[SCAN] TaNb5N6 (space group R32, no. 155) (remark: doubtful: it includes the strain energy of another functional's geometry): formation energy = -1.35 eV/atom
[PBEsol] Pb3SSe2 (space group Immm, no. 71): volume = 27.5 Å³/atom